formula, system, functional, remark, atoms-in-molecules (AIM) charge on O in the ground state [e], "net Bader charge of the core-ionized oxygen atom, core-hole charge included [e]", initial-state ΔBE(O 1s) range across like atoms (max − min) [eV]
a-SiO2 (4.1 OH/nm²), "surface O atom (bonded to Si, and to Si of the adsorbate; 0.5 Å below the adsorbate-free surface's top heavy atom; one of 3 alike) beside the adsorbed product of the step O-H* + (O)2Si(OEt)2* → (O)3Si(OEt)* + EtOH (earlier: Si(OEt)4 binds at O-H and loses OEt as EtOH, then the grafted group loses OEt as EtOH to another O-H), coverage 0.69 per nm²", r2SCAN on r2SCAN+rVV10 geometries, "one small patch, and a learned potential made the glass; the surface is metastable, as it has a lower form; the product may have lower forms", -1.60, -0.89, 0.06